Calculations on substitutional copper on the silver site in Ag2CaO4 (I4_1/a) (1 of 8 replaced) with DFT-PBEsol yield an energy of substitution of -1.02 eV.

With r2SCAN+D4, we obtain for a neutral missing chlorine atom in CsClF2 (R-3m) (32-atom supercell, referenced to the pure elements) a formation energy of 2.32 eV.

With MGGAC, we obtain for substitutional gallium on the tin site in Sn2AgPd2 (P-3m1) (1 of 12 replaced) a density of states N(E) averaged over approximately E_F ± 0.4 eV of 0.307 states/eV per atom.

Calculations on Fe4Pt3Pd (P-1) with EAM (force field) yield a V/N of 12.9 Å³/atom.